Simulation summary

r²SCAN+rVV10 predicts that Rb6PbCl8 (space group R-3, No. 148) has a band centre from the valence band top (filled shells, Cl 3p) of -1.17 eV.